Simulation summary

Calculations on CaF2-type nickel disilicide with PBEsol yield a DOS within ~0.2 eV of EF of 0.304 states/eV per atom and an average band velocity magnitude at EF of 6.810 10⁵ m/s. With PBEsol, we obtain for a sheet of HfTiSe4 (C2/m) (3 layers) (remark: doubtful) a DOS within ~0.2 eV of EF of 0.182 states/eV per atom. With r²SCAN, we obtain for the (11-20) surface of CoAg (P-6m2) (9.3 Å film) a DOS within ~0.2 eV of EF of 0.609 states/eV per atom and a maximum local spin moment of 1.999 μ_B. Calculations on a (100) slab of thorium digermanide (No. 65) (8.0 Å thin film) with PBEsol yield a DOS within ~0.2 eV of EF of 0.819 states/eV per atom. With PBEsol, we obtain for a (112̄0) slab of WC-type molybdenum mononitride (No. 187) (5.7 Å thin film) a DOS within ~0.2 eV of EF of 0.481 states/eV per atom. With PBEsol, we obtain for AuMn₂NiSb₂ (No. 160) a DOS within ~0.2 eV of EF of 0.285 states/eV per atom, a spin polarisation in the vicinity of the Fermi level of 24.53 % and a maximum local spin moment of 3.861 μ_B. With PBE, we obtain for CoGe₂NiSi₂ (No. 160) a DOS within ~0.2 eV of EF of 0.207 states/eV per atom. With LDA, we obtain for a 2D sheet of HfSe₈Sn₃ (No. 10) (2L) a DOS within ~0.2 eV of EF of 0.098 states/eV per atom. With r²SCAN, we obtain for AlCo₂Ta (No. 123) a DOS within ~0.2 eV of EF of 0.646 states/eV per atom and an average band velocity magnitude at EF of 4.038 10⁵ m/s. Calculations on molybdenum (No. 229) with LDA yield a DOS within ~0.2 eV of EF of 0.638 states/eV per atom and an average band velocity magnitude at EF of 7.856 10⁵ m/s. Calculations on a (110) slab of Fe₃Sn (No. 225) (8.4 Å thin film) with PBEsol yield a DOS within ~0.2 eV of EF of 0.918 states/eV per atom, a spin polarisation in the vicinity of the Fermi level of -49.25 % and a maximum local spin moment of 2.580 μ_B. Calculations on a (0001) slab of C40 tantalum disilicide (11.0 Å thin film) with PBE yield a DOS within ~0.2 eV of EF of 0.743 states/eV per atom. Calculations on Pt2GeSi (P21/m) with PBEsol yield a DOS within ~0.2 eV of EF of 0.247 states/eV per atom. With PBE, we obtain for a (100)-oriented film of sodium iron arsenide (about 8 Å thick, orientation given in the ordered crystal's axes, with tin in place of the outermost arsenic) a DOS within ~0.2 eV of EF of 0.882 states/eV per atom, a spin polarisation in the vicinity of the Fermi level of -23.23 % and a maximum local spin moment of 2.159 μ_B. With PBEsol, we obtain for the (11-20) surface of CaMn2P2 (P-3m1) (3.7 Å film) a DOS within ~0.2 eV of EF of 0.582 states/eV per atom, a spin polarisation in the vicinity of the Fermi level of -8.46 % and a maximum local spin moment of 2.801 μ_B. Calculations on a (112̄0) slab of PtSeTe (No. 156) (5.9 Å thin film) with LDA yield a DOS within ~0.2 eV of EF of 0.345 states/eV per atom.